Formula & Symmetry & Method & Specific heat c$_v$ at 298 K [J/g·K] \\
\hline
hexagonal Y$_3$WO$_9$B & P6$_3$, hexagonal & DFT-r2SCAN & 0.414 \\
Mg2FeF6 & P42/mnm & r2SCAN+U & 0.847 \\
orthorhombic RhPTe & Pbca, orthorhombic & DFT-r2SCAN & 0.257 \\
ZnAl2Te2Se2 & C2 & r2SCAN+rVV10 & 0.303 \\
monoclinic Ga$_2$InBiS$_6$ & C2/c, monoclinic & DFT-r2SCAN & 0.348 \\
BaY2MgO5 & Immm & DFT-r2SCAN & 0.438 \\
ZnNiSnO4 & Imma & r2SCAN+U & 0.439 \\
tetragonal PdNiMgF$_6$ & P4$_2$nm, tetragonal & r2SCAN+U & 0.622 \\
monoclinic HgAg$_2$SiSe$_2$S$_2$ & C2, monoclinic & DFT-r2SCAN & 0.276 \\
zircon-type VLuO$_4$ & - & DFT-r2SCAN & 0.382 \\
rhombohedral TbRbSe$_2$ & R$\bar{3}$m, rhombohedral & r2SCAN+rVV10 & 0.241 \\
DySBr & Pmmn & r2SCAN+rVV10 & 0.258 \\